DFT results

1. wurtzite GaN (P63mc), Ni on Ga's site, charge -1, spin 1, about C1 symmetry, nucleus: Ga with 4 N at 1.90 to 1.96 Å, 3.15 Å from the atom with the most spin: PBEsol on HSE06 geometries (remark: the isotropic part lacks core polarization) Fermi contact term for ⁶⁹Ga 18.0 MHz, dipolar hyperfine coupling T(⁶⁹Ga) (A∥ = A_iso + 2T) 1.21 MHz